Calculated properties

ZrMoSi$_2$C$_4$ (No. 156), ordered P3m1 structure with 40% unlike-atom pairs | DFT-HSE06 (remark: doubtful: the average over energy may be far from the value at the Fermi level itself, and can even change the other way) | electronic DOS in a window of about ±0.4 eV centered on the Fermi energy: 0.239 states/eV per atom